DFT results

According to B2GP-PLYP-D3(BJ)//ωB97X-D3(BJ), the gas-phase dissociative electron attachment e⁻ + SiCpH → SiCp + H⁻ (remark: not checked against measurements) has a thermochemical reaction threshold ΔE(0 K) of 2.55 eV.

According to r2SCAN-D4//ωB97X-D3(BJ), gas-phase H₂O⁺ formation via e⁻ + AlH₃(OH₂) → AlH₃ + H₂O⁺ + 2e⁻ (remark: not checked against measurements) has a thermochemical reaction threshold ΔE(0 K) of 13.16 eV.

At the CCSD(T)//ωB97X-D3(BJ) level, the dissociative attachment of a free electron to GaCl₂Br (gas phase, products GaClBr⁻ and Cl) (remark: not checked against measurements) shows a thermochemical reaction threshold ΔE(0 K) of 0.99 eV.

According to PBE0-D3(BJ)//ωB97X-D3(BJ), the gas-phase dissociative electron attachment e⁻ + W(NtBu)2(NMe2)2 → W(NtBu)(NMe2)2 + NtBu⁻ (remark: not checked against measurements) has a thermochemical reaction threshold ΔE(0 K) of 5.21 eV.

According to ωB97M-V//ωB97X-D3(BJ), electron-impact ion-pair formation from gas-phase AlHCl giving AlH⁺ and Cl⁻ (remark: not checked against measurements) has a thermochemical reaction threshold ΔE(0 K) of 8.14 eV.

According to PBE0-D3(BJ)//ωB97X-D3(BJ), the gas-phase dissociative electron attachment e⁻ + BMeEt → BMe + C2H5⁻ (remark: not checked against measurements) has a thermochemical reaction threshold ΔE(0 K) of 3.66 eV.

According to PBE0-D3(BJ)//ωB97X-D3(BJ), the gas-phase ion-pair formation e⁻ + AlMe2Cl → AlMeCl⁺ + CH3⁻ + e⁻ (remark: not checked against measurements) has a thermochemical reaction threshold ΔE(0 K) of 10.49 eV.

According to CCSD(T)//ωB97X-D3(BJ), the gas-phase dissociative ionization e⁻ + GeF2(NH2) → GeF2 + NH2⁺ + 2 e⁻ (remark: not checked against measurements) has a thermochemical reaction threshold ΔE(0 K) of 12.48 eV.

At the r2SCAN-D4//ωB97X-D3(BJ) level, the gas-phase ion-pair formation e⁻ + AuMe → Au⁻ + CH3⁺ + e⁻ (remark: not checked against measurements) shows a thermochemical reaction threshold ΔE(0 K) of 10.59 eV.

According to ωB97M-V//ωB97X-D3(BJ), the electron-induced loss of a singly charged fluorine cation from gas-phase GaFBr₂ leaving neutral GaBr₂ and 2 free electrons (remark: not checked against measurements) has a thermochemical reaction threshold ΔE(0 K) of 22.51 eV.

At the B2GP-PLYP-D3(BJ)//ωB97X-D3(BJ) level, the gas-phase dissociative ionization e⁻ + Sn(CH2tBu)Cl3 → SnCl3 + CH2tBu⁺ (rearranged) + 2 e⁻ (remark: not checked against measurements) shows a thermochemical reaction threshold ΔE(0 K) of 9.36 eV.

According to PBE0-D3(BJ)//ωB97X-D3(BJ), electron-impact ion-pair formation from gas-phase SnF₂Br giving SnFBr⁺ and F⁻ (remark: not checked against measurements) has a thermochemical reaction threshold ΔE(0 K) of 9.58 eV.

At the B2GP-PLYP-D3(BJ)//ωB97X-D3(BJ) level, the gas-phase ion-pair formation e⁻ + NHEt → C2H5⁺ + NH⁻ + e⁻ (parent molecule: ethylaminyl radical) (remark: not checked against measurements) shows a thermochemical reaction threshold ΔE(0 K) of 11.10 eV.

According to r2SCAN-D4//ωB97X-D3(BJ), the electron-induced loss of a singly charged fluorine cation from gas-phase CoF₂ leaving neutral CoF and 2 free electrons (remark: not checked against measurements; a ground state's spin is unsure) has a thermochemical reaction threshold ΔE(0 K) of 22.84 eV.

At the CCSD(T)//ωB97X-D3(BJ) level, the gas-phase dissociative electron attachment e⁻ + tBuNHNH2 → CH3C(CH2)(CH3)NHNH2 + H⁻ (parent molecule: tert-butylhydrazine) (remark: not checked against measurements) shows a thermochemical reaction threshold ΔE(0 K) of 3.59 eV.

According to PBE0-D3(BJ)//ωB97X-D3(BJ), electron-impact ion-pair formation from gas-phase CFBrI giving CFBr⁺ and I⁻ (remark: not checked against measurements) has a thermochemical reaction threshold ΔE(0 K) of 8.24 eV.